Simulation summary

AM05 predicts that Hf4AlC2Se (space group P-6m2) has a near-Fermi-level density of states (DOS, window half-width ≈ 0.4 eV) of 0.249 states/eV per atom. PET-MAD-S 1.6 (machine-learned potential) predicts that Rh4Pt5 (space group I4/mmm) has an atomic volume of 14.6 Å^3/atom. r2SCAN predicts that a neutral Fe-on-Hf antisite defect (FeHf) (next to 12 Fe, 3 Hf and 1 Zr) in Hf2ZrTaFe8 (space group P3m1) (cell size N_atoms = 36) has a near-Fermi-level density of states (DOS, window half-width ≈ 0.4 eV) of 0.577 states/eV per atom, a spin polarization near the Fermi level of 5.32 %, a total spin magnetic moment of the cell of 50.32 Bohr magnetons and a largest local magnetic moment (spin contribution) of 3.104 Bohr magnetons. PBEsol predicts that a neutral Zn-on-Zr antisite defect (ZnZr) in ZrZn3 (space group P63/mmc) (Zn-rich environment, 24 atoms per supercell) has a formation energy E_f of 0.87 eV.